DFT results

formula	case	method	remark	energy of the transition state relative to the neutral passivated site alone and an electron at the conduction edge of Si0.75Ge0.25 [eV]
SiO$_{2}$/Si$_{0.75}$Ge$_{0.25}$(001) strained to Si	Si dangling bond (backed by two Si and one Ge, a centre of the Pb family) near the interface, 0.9 Å into the Si0.75Ge0.25 from interface 1, total charge -1, reaction: Si-H → bare Si + H in a nearby bond	hybrid DFT (HSE06)	one path at one site in one model; the bonds that change differ from those named; this method missed its lab check	2.69